First-principles data

| compound | space group | case | method | remark | top zone-centre optical mode [1/cm] |
|---|---|---|---|---|---|
| Cd2Al2O5 | Ima2, #46 | at the lattice parameters of Ca2Al2O5 | DFT (PBEsol) | without LO-TO splitting | 757 |
| Sr4La2AlInO2 | I4/mmm, #139 | - | DFT (PBEsol) | without LO-TO splitting | 330 |